Relaxed structures from a DFT study of these cases:
- a Si dangling bond (backed by three C) with added S near the interface of SiO2 on the polar faces of 4H-SiC
- a Si dangling bond (backed by three C) near the interface of SiO2 on the polar faces of 4H-SiC

They can include metastable forms and reference structures, such as a clean host or a free molecule. Learned potentials proposed many of the starting structures, and made any amorphous part.

A periodic cell (C91H7O63SSi120, charge +1), relaxed in r2SCAN:
282
Lattice="11.0972 0 0 -0.4268 11.089 0 -0.8096 0.6209 25.9901" pbc="T T T"
C 4.063 4.632 0.505
C 4.932 1.631 0.644
C 3.171 7.623 0.625
C 7.959 1.039 0.734
C 0.972 5.299 0.725
C 6.158 6.861 0.7
C 8.277 9.025 0.702
C 10.85 0.11 0.759
C 1.885 2.38 0.756
C 10.012 3.049 0.78
C 7.032 3.888 0.777
C 9.183 6.064 0.812
C 0.183 8.287 0.8
C 5.303 9.813 0.781
C 2.317 10.558 0.754
Si 3.626 2.895 1.23
Si 2.754 5.851 1.166
Si 6.595 2.173 1.345
Si 5.739 5.128 1.294
Si 4.877 8.083 1.331
Si 1.895 8.816 1.339
Si 7.032 10.319 1.267
Si 1.459 0.659 1.375
Si 0.605 3.576 1.379
Si 8.737 4.315 1.387
Si -0.225 6.583 1.431
Si 7.854 7.319 1.35
Si 9.983 9.498 1.374
Si 4.032 11.04 1.358
Si 9.632 1.363 1.49
C 2.749 5.842 3.125
C 6.592 2.15 3.235
C 3.618 2.897 3.161
C 5.727 5.11 3.195
C 7.874 7.317 3.235
C 4.876 8.07 3.217
C 1.903 8.804 3.23
C 7.032 10.31 3.191
C 4.033 11.035 3.24
C 1.467 0.667 3.258
C 9.6 1.387 3.328
C 0.617 3.608 3.26
C 8.734 4.355 3.262
C -0.223 6.57 3.287
C 9.999 9.52 3.258
Si 5.308 3.385 3.839
Si 2.339 4.124 3.817
Si 4.447 6.34 3.821
Si 1.495 7.071 3.848
Si 6.59 8.57 3.834
Si 6.169 0.428 3.857
Si 3.183 1.178 3.853
Si 0.208 1.894 3.917
Si 8.297 2.631 3.886
Si 10.443 4.843 3.889
Si 7.437 5.593 3.853
Si 9.58 7.803 3.886
Si 3.604 9.306 3.861
Si 0.617 10.025 3.876
Si 8.725 10.75 3.894
C 5.31 3.381 5.745
C 2.34 4.126 5.735
C 7.439 5.595 5.749
C 4.451 6.343 5.73
C 1.49 7.073 5.749
C 6.587 8.565 5.738
C 6.167 0.417 5.755
C 3.181 1.173 5.761
C 0.198 1.897 5.796
C 8.295 2.632 5.771
C 10.44 4.85 5.772
C 9.582 7.807 5.772
C 3.604 9.304 5.761
C 0.619 10.029 5.776
C 8.722 10.755 5.779
Si 1.479 0.669 6.402
Si 9.576 1.396 6.385
Si 6.583 2.138 6.375
Si 3.61 2.894 6.385
Si 0.637 3.629 6.38
Si 8.725 4.361 6.372
Si 5.726 5.111 6.36
Si 2.759 5.844 6.38
Si -0.219 6.579 6.371
Si 7.862 7.327 6.362
Si 4.881 8.067 6.369
Si 1.905 8.798 6.388
Si 10.008 9.532 6.397
Si 7.012 10.279 6.393
Si 4.033 11.027 6.388
C 7.858 7.335 8.244
C 1.476 0.672 8.298
C 9.573 1.395 8.263
C 6.578 2.131 8.264
C 3.61 2.89 8.292
C 0.64 3.631 8.266
C 8.727 4.361 8.257
C 5.721 5.114 8.251
C 2.755 5.845 8.287
C -0.216 6.585 8.255
C 4.881 8.066 8.272
C 1.903 8.799 8.286
C 10.008 9.539 8.287
C 7.011 10.284 8.29
C 4.029 11.023 8.291
Si 6.988 3.862 8.842
Si 9.158 6.117 8.831
Si 7.87 0.922 8.917
Si 4.88 1.655 8.936
Si 1.905 2.404 8.926
Si 10.035 3.11 8.855
Si 4.028 4.614 8.922
Si 1.049 5.349 8.914
Si 6.159 6.834 8.888
Si 3.183 7.568 8.92
Si 0.194 8.305 8.903
Si 8.292 9.05 8.902
Si 5.305 9.788 8.92
Si 2.326 10.524 8.919
Si -0.668 11.271 8.909
C 10.045 3.1 10.723
C 6.978 3.855 10.7
C 9.157 6.124 10.688
C 7.873 0.929 10.836
C 1.902 2.413 10.839
C 4.028 4.617 10.845
C 1.046 5.348 10.838
C 6.158 6.833 10.791
C 3.185 7.57 10.841
C 0.188 8.301 10.804
C 8.29 9.051 10.803
C 5.305 9.789 10.83
C 2.32 10.523 10.82
C -0.674 11.281 10.807
C 4.878 1.655 10.868
Si 8.726 4.358 11.115
Si 1.465 0.68 11.417
Si 5.765 5.098 11.4
Si -0.263 6.569 11.397
Si 7.872 7.305 11.386
Si 1.888 8.798 11.434
Si 10.006 9.553 11.398
Si 7.016 10.286 11.443
Si 9.581 1.431 11.46
Si 6.6 2.171 11.459
Si 3.599 2.899 11.496
Si 0.597 3.624 11.464
Si 2.754 5.851 11.471
Si 4.898 8.066 11.462
Si 4.019 11.005 11.474
C 8.734 4.344 12.842
C 1.469 0.681 13.279
C 5.806 5.087 13.289
C -0.3 6.544 13.322
C 7.884 7.276 13.285
C 1.869 8.787 13.343
C 10.008 9.568 13.275
C 7.015 10.286 13.338
C 6.611 2.186 13.405
C 0.561 3.631 13.431
C 2.769 5.861 13.429
C 4.913 8.065 13.412
C 4.016 10.99 13.398
C 9.577 1.458 13.451
C 3.586 2.913 13.454
Si 7.63 5.444 13.813
Si 9.567 7.83 13.824
Si 8.347 2.884 13.901
Si 10.184 4.792 13.877
Si 4.563 6.315 13.944
Si 1.395 7.066 13.914
Si 0.604 10.059 13.905
Si 8.72 10.785 13.944
Si 6.166 0.434 13.97
Si 3.159 1.148 13.967
Si 0.217 1.877 14.013
Si 5.337 3.42 13.983
Si 2.261 4.154 14.035
Si 6.656 8.536 13.969
Si 3.568 9.242 14.015
C 8.708 4.415 15.171
O 9.525 7.932 15.47
O 6.047 0.419 15.586
O 2.961 1.035 15.603
O 5.454 3.654 15.627
O 4.827 6.218 15.577
O 6.986 8.555 15.606
O 0.661 10.234 15.551
O 8.732 10.512 15.579
O 0.432 1.676 15.679
O 2.112 4.313 15.689
O 3.372 9.019 15.663
S 0.782 7.087 16.077
Si 8.476 9.006 16.146
Si 1.536 0.561 16.237
H 8.691 4.457 16.257
Si 5.232 4.971 16.543
O 2.383 6.765 16.855
Si 6.226 0.715 17.148
H 10.394 1.719 17.108
Si 2.415 5.024 17.087
Si 3.133 8.346 17.1
O 7.454 1.746 17.32
O 3.926 4.74 17.49
O 6.333 5.294 17.67
O 8.764 8.929 17.707
O 4.889 1.41 17.76
O 4.537 8.1 17.811
O 6.068 10.348 17.837
O 1.253 11.487 17.836
O 10.015 1.485 17.968
O 2.105 9.072 18.091
O 1.515 4.622 18.345
Si 8.608 2.122 18.393
O 8.744 3.745 18.51
Si 5.59 9.029 18.649
O 8.972 6.456 18.691
Si 8.405 7.956 18.947
O 6.787 8.03 19.049
Si 1.477 10.32 18.962
Si 4.578 2.2 19.145
O 3.021 2.637 19.229
Si 5.931 5.021 19.268
O 5.529 3.462 19.372
Si 8.74 5.047 19.48
O 0.06 9.989 19.639
Si 1.909 3.709 19.674
O 8.145 1.431 19.782
H 4.887 5.909 19.763
O 4.836 9.542 19.962
O 0.563 2.981 20.189
O 7.274 5.196 20.151
O 2.506 10.653 20.181
O 4.952 1.161 20.313
O 9.053 8.563 20.278
O 9.853 4.85 20.623
Si 4.062 10.753 20.687
Si 10.091 9.674 20.823
O 2.458 4.659 20.884
Si 8.67 1.152 21.283
Si -0.487 3.581 21.294
O 9.251 10.969 21.299
O 9.543 2.457 21.708
O 1.055 6.689 21.753
O -0.218 9.017 22.071
O 7.355 0.927 22.217
Si 1.664 5.247 22.189
O 4.545 10.64 22.223
O 0.437 4.196 22.493
Si 0.2 7.629 22.764
Si 5.63 11.517 23.079
O 9.969 6.789 23.198
O 2.541 5.514 23.515
O 5.209 1.562 23.818
O 1.149 7.91 24.047
O 8.835 4.458 24.093
O 4.115 3.699 24.222
O 9.757 2.028 24.31
O 5.087 5.989 24.313
O 3.94 8.181 24.267
O 6.68 8.247 24.277
O 2.386 10.115 24.328
O 8.711 10.371 24.329
O 6.165 10.655 24.32
O -0.001 11.239 24.327
O 2.619 1.584 24.363
Si 9.588 5.875 24.473
Si 3.689 5.174 24.615
Si 4.074 2.202 24.749
Si 5.325 7.513 24.822
Si 2.446 8.561 24.767
Si 7.321 9.667 24.841
Si 1.498 11.318 24.901
Si 9.632 11.625 24.885
Si 8.795 3.121 25.043
O 7.439 2.142 25.323
O -0.093 5.665 25.283
O 8.547 6.763 25.352
H 0.994 3.012 25.651
H 6.255 4.497 25.672
H -0.647 8.861 25.695
H 4.459 10.444 25.679

A periodic cell (C91H7O63SSi120, charge +3), relaxed in r2SCAN:
282
Lattice="11.0972 0 0 -0.4268 11.089 0 -0.8096 0.6209 25.9901" pbc="T T T"
C 4.058 4.634 0.503
C 4.928 1.633 0.643
C 3.167 7.625 0.625
C 7.953 1.04 0.735
C 0.967 5.301 0.725
C 6.154 6.863 0.7
C 8.272 9.026 0.704
C 10.844 0.112 0.76
C 1.88 2.382 0.757
C 10.006 3.05 0.781
C 7.027 3.889 0.779
C 9.178 6.066 0.814
C 0.178 8.289 0.803
C 5.298 9.814 0.783
C 2.312 10.559 0.753
Si 3.621 2.898 1.222
Si 2.749 5.853 1.158
Si 6.589 2.174 1.341
Si 5.734 5.131 1.287
Si 7.849 7.32 1.346
Si 4.873 8.084 1.325
Si 1.891 8.818 1.331
Si 7.028 10.321 1.262
Si 1.453 0.661 1.367
Si 0.598 3.578 1.373
Si 8.732 4.316 1.384
Si -0.231 6.585 1.428
Si 9.977 9.5 1.37
Si 4.028 11.042 1.351
Si 9.627 1.365 1.487
C 2.744 5.843 3.128
C 6.587 2.152 3.238
C 3.612 2.899 3.163
C 5.723 5.112 3.198
C 7.869 7.318 3.239
C 4.873 8.071 3.219
C 1.898 8.805 3.231
C 7.027 10.312 3.196
C 4.028 11.036 3.24
C 1.46 0.669 3.258
C 9.594 1.39 3.331
C 0.61 3.61 3.263
C 8.728 4.357 3.268
C -0.23 6.572 3.291
C 9.992 9.522 3.262
Si 3.177 1.179 3.841
Si 5.303 3.388 3.832
Si 2.331 4.126 3.809
Si 7.431 5.594 3.848
Si 4.442 6.34 3.813
Si 1.488 7.072 3.84
Si 6.586 8.571 3.828
Si 3.6 9.307 3.85
Si 6.164 0.431 3.851
Si 0.202 1.897 3.909
Si 8.291 2.634 3.882
Si 10.437 4.845 3.884
Si 9.574 7.805 3.879
Si 0.612 10.027 3.865
Si 8.719 10.754 3.889
C 5.304 3.382 5.749
C 2.328 4.126 5.74
C 4.448 6.341 5.736
C 6.585 8.565 5.745
C 6.162 0.423 5.761
C 3.175 1.173 5.757
C 0.191 1.9 5.8
C 8.289 2.636 5.781
C 10.431 4.852 5.782
C 7.434 5.596 5.759
C 1.48 7.074 5.754
C 9.576 7.81 5.778
C 3.6 9.304 5.757
C 0.614 10.031 5.774
C 8.717 10.763 5.787
Si 1.473 0.668 6.384
Si 9.572 1.404 6.383
Si 6.578 2.145 6.372
Si 3.602 2.894 6.365
Si 0.624 3.629 6.375
Si 8.717 4.364 6.369
Si 5.723 5.108 6.357
Si 2.753 5.846 6.363
Si -0.231 6.581 6.366
Si 7.86 7.327 6.359
Si 4.876 8.068 6.355
Si 1.901 8.8 6.369
Si 10.002 9.537 6.382
Si 7.007 10.281 6.382
Si 4.027 11.027 6.37
C 1.469 0.67 8.294
C 9.569 1.409 8.285
C 6.576 2.141 8.284
C 3.601 2.889 8.281
C 0.621 3.629 8.288
C 8.719 4.363 8.278
C 5.723 5.108 8.271
C 2.749 5.848 8.28
C -0.233 6.586 8.276
C 7.859 7.329 8.264
C 4.876 8.068 8.268
C 1.9 8.801 8.279
C 10.001 9.546 8.286
C 7.006 10.285 8.291
C 4.024 11.023 8.284
Si 7.864 0.919 8.907
Si 4.869 1.654 8.912
Si 1.902 2.397 8.896
Si 10.008 3.127 8.877
Si 7 3.867 8.864
Si 4.016 4.611 8.896
Si 1.049 5.354 8.888
Si 9.144 6.1 8.851
Si 6.149 6.839 8.875
Si 3.179 7.572 8.9
Si 0.191 8.317 8.876
Si 8.288 9.053 8.889
Si 5.299 9.79 8.903
Si 2.322 10.525 8.9
Si -0.673 11.275 8.896
C 7.868 0.925 10.837
C 4.863 1.651 10.849
C 1.907 2.398 10.82
C 10.01 3.129 10.812
C 6.996 3.861 10.774
C 4.01 4.61 10.822
C 1.047 5.353 10.826
C 9.143 6.097 10.763
C 6.147 6.837 10.787
C 3.18 7.574 10.833
C 0.19 8.325 10.787
C 8.288 9.053 10.802
C 5.3 9.791 10.823
C 2.315 10.526 10.811
C -0.679 11.286 10.809
Si 8.7 4.364 11.271
Si -0.243 6.607 11.324
Si 1.463 0.671 11.406
Si 6.572 2.143 11.426
Si 0.632 3.611 11.388
Si 5.725 5.107 11.358
Si 7.851 7.324 11.367
Si 1.894 8.808 11.42
Si 10 9.557 11.388
Si 7.006 10.281 11.433
Si 9.572 1.412 11.452
Si 3.599 2.894 11.474
Si 2.759 5.858 11.451
Si 4.889 8.076 11.45
Si 4.011 11.002 11.458
C 8.821 4.376 13.194
C 5.746 5.084 13.232
C 1.464 0.682 13.271
C -0.239 6.617 13.279
C 7.868 7.301 13.281
C 1.879 8.808 13.332
C 10.009 9.558 13.269
C 7.011 10.287 13.333
C 6.565 2.155 13.354
C 3.598 2.901 13.437
C 0.654 3.601 13.406
C 2.776 5.868 13.418
C 4.908 8.074 13.406
C 4.006 10.987 13.387
C 9.581 1.431 13.475
Si -0.584 4.879 13.539
Si 7.431 5.571 13.761
Si 9.561 7.841 13.825
Si 8.249 2.671 13.883
Si 4.544 6.335 13.937
Si 1.451 7.107 13.923
Si 0.607 10.061 13.908
Si 6.14 0.405 13.966
Si 3.157 1.141 13.967
Si 0.231 1.856 14.028
Si 5.322 3.411 13.973
Si 2.335 4.157 14.043
Si 6.631 8.563 13.98
Si 3.567 9.251 14.02
Si 8.717 10.747 13.956
C 8.281 4.29 14.835
O 9.508 7.895 15.461
O 0.653 10.242 15.547
O 6.053 0.422 15.572
O 2.964 1.03 15.597
O 5.428 3.65 15.601
H 9.045 4.552 15.58
O 4.863 6.212 15.55
O 6.982 8.545 15.604
O 8.739 10.482 15.579
O 0.452 1.691 15.677
O 2.127 4.309 15.677
O 3.364 9.007 15.656
S 0.796 7.077 16.062
Si 8.472 8.984 16.165
Si 1.546 0.558 16.256
Si 5.241 4.966 16.539
O 2.377 6.757 16.833
Si 6.243 0.695 17.15
Si 2.42 5.009 17.095
Si 3.138 8.351 17.112
H 10.449 1.741 17.183
O 7.481 1.721 17.285
O 3.935 4.756 17.478
O 6.36 5.277 17.639
O 4.906 1.388 17.75
O 8.781 8.909 17.71
O 4.546 8.09 17.798
O 6.09 10.319 17.807
O 1.259 11.482 17.843
O 10.019 1.435 17.989
O 2.095 9.069 18.079
O 1.511 4.596 18.331
Si 8.617 2.113 18.386
O 8.781 3.74 18.416
Si 5.605 9.014 18.649
O 8.996 6.441 18.652
Si 8.42 7.929 18.954
O 6.799 8.005 19.031
Si 1.474 10.311 18.98
Si 4.594 2.185 19.139
O 3.044 2.643 19.201
O 5.56 3.441 19.327
Si 5.971 4.997 19.254
Si 8.785 5.019 19.429
O 0.054 9.978 19.635
Si 1.923 3.692 19.68
H 4.931 5.891 19.745
O 8.123 1.463 19.777
O 4.846 9.54 19.945
O 7.324 5.156 20.113
O 0.594 2.938 20.189
O 2.514 10.636 20.181
O 4.957 1.149 20.306
O 9.064 8.533 20.281
O 9.899 4.812 20.561
Si 4.071 10.742 20.692
Si 10.085 9.664 20.827
O 2.461 4.666 20.867
Si 8.66 1.153 21.277
Si -0.464 3.554 21.284
O 9.225 10.957 21.264
O 9.554 2.444 21.697
O 1.05 6.691 21.746
O -0.222 9.021 22.076
O 7.35 0.928 22.211
Si 1.666 5.252 22.18
O 4.556 10.627 22.221
O 0.446 4.189 22.478
Si 0.198 7.627 22.765
Si 5.63 11.515 23.083
O 9.966 6.785 23.195
O 2.545 5.517 23.504
O 5.199 1.559 23.809
O 1.147 7.908 24.047
O 8.828 4.46 24.094
O 4.115 3.7 24.221
O 9.746 2.029 24.307
O 5.089 5.99 24.314
O 3.938 8.183 24.268
O 6.679 8.249 24.277
O 2.383 10.117 24.327
O 8.71 10.369 24.329
O 6.166 10.661 24.326
O -0.007 11.242 24.326
O 2.612 1.589 24.364
Si 9.582 5.877 24.472
Si 3.689 5.177 24.607
Si 4.069 2.203 24.743
Si 5.323 7.515 24.818
Si 2.443 8.562 24.762
Si 7.32 9.666 24.839
Si 1.493 11.321 24.896
Si 9.627 11.626 24.881
Si 8.786 3.122 25.04
O 7.43 2.144 25.327
O -0.099 5.664 25.285
O 8.544 6.766 25.355
H 0.988 3.016 25.651
H 6.25 4.499 25.674
H -0.655 8.862 25.697
H 4.456 10.444 25.68

A periodic cell (C91H7O63SSi120, net moment 1 μB), relaxed in r2SCAN:
282
Lattice="11.0972 0 0 -0.4268 11.089 0 -0.8096 0.6209 25.9901" pbc="T T T"
C 4.056 4.638 0.488
C 4.93 1.636 0.64
C 3.168 7.627 0.617
C 7.959 1.043 0.729
C 0.97 5.303 0.719
C 6.156 6.864 0.69
C 8.273 9.029 0.693
C 2.316 10.562 0.749
C 10.848 0.114 0.754
C 1.884 2.384 0.75
C 10.011 3.053 0.776
C 7.031 3.891 0.768
C 9.182 6.068 0.805
C 0.181 8.291 0.794
C 5.302 9.817 0.775
Si 3.624 2.901 1.222
Si 2.752 5.855 1.16
Si 6.594 2.177 1.34
Si 5.735 5.131 1.28
Si 7.851 7.322 1.342
Si 4.876 8.086 1.322
Si 1.894 8.82 1.332
Si 7.031 10.323 1.262
Si 1.457 0.663 1.369
Si 0.603 3.581 1.374
Si 8.736 4.319 1.381
Si -0.227 6.587 1.425
Si 9.98 9.502 1.367
Si 4.032 11.045 1.353
Si 9.631 1.367 1.486
C 2.75 5.845 3.119
C 6.594 2.153 3.229
C 3.619 2.901 3.155
C 5.727 5.112 3.185
C 7.874 7.321 3.227
C 4.878 8.072 3.208
C 1.904 8.807 3.222
C 7.032 10.314 3.186
C 4.035 11.038 3.233
C 1.467 0.67 3.25
C 9.601 1.391 3.322
C 0.617 3.611 3.255
C 8.734 4.358 3.255
C -0.223 6.574 3.28
C 9.997 9.524 3.251
Si 3.183 1.18 3.847
Si 5.31 3.389 3.836
Si 2.338 4.127 3.813
Si 7.436 5.596 3.848
Si 4.45 6.341 3.817
Si 1.495 7.073 3.842
Si 6.591 8.573 3.83
Si 6.17 0.433 3.857
Si 0.209 1.897 3.913
Si 8.297 2.635 3.884
Si 10.443 4.846 3.885
Si 9.58 7.806 3.88
Si 3.607 9.308 3.854
Si 0.617 10.028 3.869
Si 8.724 10.755 3.891
C 5.314 3.384 5.74
C 2.34 4.127 5.729
C 7.442 5.598 5.744
C 4.458 6.342 5.726
C 1.492 7.075 5.741
C 6.59 8.569 5.733
C 3.609 9.305 5.748
C 6.169 0.425 5.756
C 3.183 1.174 5.751
C 0.2 1.898 5.79
C 8.297 2.636 5.767
C 10.441 4.852 5.766
C 9.582 7.811 5.765
C 0.62 10.03 5.764
C 8.722 10.763 5.774
Si 1.481 0.667 6.396
Si 9.579 1.404 6.389
Si 6.589 2.147 6.384
Si 3.613 2.894 6.377
Si 0.635 3.629 6.38
Si 8.727 4.363 6.374
Si 5.735 5.109 6.367
Si 2.764 5.847 6.372
Si -0.221 6.582 6.369
Si 7.864 7.33 6.362
Si 4.884 8.068 6.366
Si 1.91 8.801 6.376
Si 10.006 9.539 6.389
Si 7.015 10.283 6.393
Si 4.035 11.027 6.384
C 7.86 7.335 8.241
C 1.479 0.667 8.288
C 9.577 1.409 8.268
C 6.59 2.143 8.276
C 3.615 2.887 8.273
C 0.638 3.628 8.262
C 8.734 4.362 8.252
C 5.738 5.107 8.262
C 2.764 5.846 8.268
C -0.22 6.59 8.251
C 4.884 8.066 8.264
C 1.912 8.802 8.264
C 10.004 9.55 8.272
C 7.014 10.286 8.287
C 4.032 11.021 8.283
Si 9.149 6.106 8.838
Si 7.876 0.923 8.924
Si 4.887 1.652 8.927
Si 1.912 2.398 8.91
Si 10.028 3.126 8.88
Si 7.022 3.87 8.885
Si 4.034 4.61 8.91
Si 1.06 5.349 8.895
Si 6.16 6.836 8.893
Si 3.184 7.57 8.915
Si 0.201 8.326 8.875
Si 8.294 9.049 8.904
Si 5.308 9.787 8.919
Si 2.329 10.518 8.921
Si -0.669 11.28 8.908
C 9.144 6.117 10.694
C 0.196 8.342 10.748
C 7.88 0.927 10.834
C 4.89 1.643 10.839
C 1.917 2.398 10.805
C 10.044 3.123 10.764
C 7.039 3.868 10.771
C 4.035 4.604 10.813
C 1.056 5.352 10.794
C 6.153 6.834 10.788
C 3.183 7.57 10.832
C 8.29 9.046 10.803
C 5.308 9.784 10.822
C 2.321 10.51 10.826
C -0.678 11.296 10.801
Si 8.781 4.388 11.29
Si -0.255 6.615 11.291
Si 1.467 0.675 11.413
Si 0.637 3.62 11.436
Si 5.759 5.096 11.397
Si 7.861 7.3 11.406
Si 10.005 9.566 11.389
Si 7.015 10.284 11.445
Si 9.579 1.443 11.48
Si 6.601 2.161 11.459
Si 3.615 2.881 11.466
Si 2.762 5.843 11.454
Si 4.893 8.066 11.47
Si 1.88 8.78 11.457
Si 4.023 10.997 11.474
C 8.866 4.411 13.1
C -0.289 6.648 13.111
C 1.462 0.671 13.269
C 5.777 5.076 13.254
C 7.856 7.271 13.311
C 9.995 9.588 13.255
C 7.008 10.29 13.33
C 6.596 2.172 13.37
C 3.616 2.867 13.382
C 0.654 3.619 13.364
C 2.776 5.838 13.381
C 4.899 8.062 13.408
C 1.846 8.745 13.401
C 4.01 10.968 13.388
C 9.566 1.48 13.477
Si -0.577 4.958 13.825
Si 9.558 7.85 13.806
Si 3.161 1.13 13.947
Si 7.535 5.446 13.886
Si 4.547 6.307 13.934
Si 1.342 6.962 13.917
Si 0.589 10.046 13.915
Si 8.711 10.8 13.943
Si 6.151 0.429 13.962
Si 0.228 1.892 14.002
Si 8.277 2.862 13.968
Si 5.32 3.405 13.971
Si 2.356 4.112 14.007
Si 6.633 8.545 13.978
Si 3.551 9.222 14.055
C 7.936 4.201 15.311
O 9.48 8.025 15.429
O 4.845 6.201 15.548
O 6.04 0.452 15.577
O 2.962 1.012 15.578
O 5.327 3.621 15.612
O 2.423 4.159 15.634
O 6.94 8.603 15.612
O 0.63 10.238 15.556
O 8.694 10.566 15.577
O 0.446 1.696 15.664
S 0.244 5.919 15.683
O 3.37 9.041 15.682
Si 8.441 9.052 16.134
Si 1.537 0.565 16.23
H 8.019 4.267 16.387
Si 5.106 4.941 16.553
O 2.451 6.79 16.858
Si 2.305 5.139 16.968
Si 6.198 0.741 17.145
H 10.398 1.749 17.114
Si 3.084 8.26 17.092
O 7.425 1.775 17.323
O 3.827 4.775 17.516
O 6.257 5.253 17.652
O 8.741 8.963 17.693
O 4.863 1.439 17.753
O 4.521 8.16 17.813
O 6.063 10.39 17.845
O 1.242 11.5 17.828
O 9.992 1.494 17.953
O 2.069 9.074 18.064
O 1.448 4.59 18.248
Si 8.591 2.142 18.383
O 8.73 3.765 18.492
Si 5.569 9.059 18.637
O 8.936 6.476 18.675
Si 8.384 7.982 18.926
Si 1.474 10.309 18.934
O 6.773 8.063 19.042
Si 4.524 2.22 19.139
O 2.963 2.617 19.228
Si 5.86 5.038 19.25
O 5.458 3.483 19.413
Si 8.693 5.07 19.461
Si 1.861 3.738 19.578
O 0.053 10.017 19.635
O 8.138 1.456 19.778
H 4.85 5.954 19.762
O 4.864 9.571 19.983
O 0.518 3.018 20.145
O 7.223 5.208 20.117
O 2.497 10.64 20.168
O 4.92 1.178 20.303
O 9.049 8.577 20.261
O 9.79 4.871 20.625
Si 4.047 10.767 20.673
O 2.414 4.687 20.807
Si 10.083 9.69 20.804
Si 8.665 1.17 21.273
Si -0.512 3.607 21.26
O 9.238 10.98 21.297
O 9.538 2.471 21.71
O 1.049 6.716 21.733
Si 1.655 5.26 22.128
O -0.238 9.035 22.069
O 7.35 0.941 22.214
O 4.517 10.67 22.224
O 0.42 4.224 22.458
Si 0.194 7.644 22.745
Si 5.621 11.527 23.064
O 9.968 6.799 23.194
O 2.545 5.511 23.462
O 5.22 1.571 23.833
O 1.144 7.917 24.036
O 8.833 4.465 24.093
O 4.109 3.703 24.217
O 9.764 2.036 24.309
O 5.081 5.993 24.3
O 3.936 8.185 24.261
O 6.679 8.248 24.273
O 2.386 10.119 24.327
O 8.708 10.378 24.327
O 6.159 10.654 24.302
O -0.002 11.241 24.326
O 2.619 1.588 24.361
Si 9.593 5.881 24.463
Si 3.675 5.182 24.582
Si 4.073 2.208 24.745
Si 5.321 7.515 24.811
Si 2.44 8.563 24.756
Si 7.315 9.673 24.829
Si 1.498 11.322 24.896
Si 9.631 11.63 24.878
Si 8.797 3.126 25.037
O 7.445 2.143 25.32
O -0.091 5.666 25.279
O 8.552 6.769 25.347
H 0.992 3.017 25.645
H 6.253 4.497 25.664
H -0.649 8.865 25.688
H 4.461 10.45 25.672
